Computed values

1. Li2CdSiS4 (Pc): HSEsol net moment 0.00 μB per atom
2. YTh6Au3 (P63mc): DFT (r2SCAN) density 11.69 g/cm³, energy above competing phases 66 meV/atom, cohesive energy 5.40 eV/atom, states at Fermi level 1.26 per eV per atom
3. SrPbF4 (P4/mmm): DFT (r2SCAN) energy of formation -3.40 eV per atom
4. U2OsSi (I4/mmm): DFT (r2SCAN) largest atomic moment 0.93 μB, magnetisation 0.00 T, size of the spin polarisation at Fermi level 0.0 %